DFT results

gallium monoarsenide, Sn atom occupying an As lattice site (Sn_As), charge 0, spin 1/2, about C1 symmetry, nucleus: As with 4 Ga at 2.44 to 2.46 Å, 4.06 Å from the atom with the most spin / HSE (remark: probably depends on the cell's size; sensitive to the k-mesh; the isotropic part lacks core polarization; in a test radical the isotropic part was over 25% off the all-electron value) / isotropic hyperfine coupling to arsenic-75 10.7 MHz / ⁷⁵As dipolar hyperfine coupling A_dip (A∥ = A_iso + 2A_dip) 19.1 MHz